DFT results

1. Cl-for-Si substitution at the (011) twin interface in MnP-type NiSi, areal solute density 1/0.66 nm⁻²: DFT (PBEsol) (remark: not checked against measurements) solute binding energy at the most stable site relative to a substitutional site in bulk NiSi, negative if bound -0.35 eV